r²SCAN+D3(BJ)-ATM run on HfZrVTe2Se4 (P1) (remark: doubtful: it includes the strain energy of another functional's geometry) finished: formation energy referenced to the R3 phases of HfZrVTe6 and HfZrVSe6 = 7.223 meV/atom